PBEsol + Landauer transport run on Cl on the Ni site at the (101) twin boundary in MnP-type NiSi, segregant areal density 0.99 nm^-2 (remark: the same calculation in r2SCAN missed its lab check on pure metals' clean boundaries; a lower structure may exist; may not be converged) finished: excess specific resistance relative to the clean boundary = -0.010 fΩ m², resistance–area product (RA) = 1.60 fΩ m², mean reflection coefficient for electrons = 50.2 %, Landauer–Büttiker conductance per unit area = 0.3145 ×10¹⁵ S/m²
B3LYP-D4/C-PCM run on fourth intermediate in the aqueous cleavage of the Si-N bond of Si(NH2)2F-NHSiH3 (a cluster model of silicon nitride) by H3PO4, 4 further explicit waters, etchant at 1 mol/L, associative path; at this point: adduct finished: Si–N_LG distance (LG: leaving group) = 1.814 Å